PBEsol+DMFT gives MgMo2O4 in Fd-3m (at 3 gigapascals) a largest persistent d-electron local moment in the paramagnet of 0.382 μB, a maximum instantaneous local moment of a d shell of 1.759 μB and a QP mass enhancement of 1.469.